Computed values

B2NP in R3m, (11-20) surface, 8.7 Å film; DFT-PBEsol; EA 4.70 eV